Task: estimate the DFT-r2SCAN result for interstitial Zn in Y2Ru2O7 [Fd-3m].
Answer: volume that one added Zn atom takes up 12.7 Å³ and change of the cell's net moment with one Zn atom added 0.00 μB

Q: What does DFT-r2SCAN give for Zn in an interstitial position (Zn_i) in Ge1 Si1 Sn2 [I-42d, tetragonal]?
A: The volume that one added Zn atom takes up is 19.1 Å³ and the change of the cell's net moment with one Zn atom added is 0.00 μB.

Q: What does DFT-r2SCAN give for Zn in an interstitial position (Zn_i) in In1 Ir2 O6 [P2_1/m, monoclinic]?
A: The volume that one added Zn atom takes up is 9.4 Å³ and the change of the cell's net moment with one Zn atom added is 0.69 μB.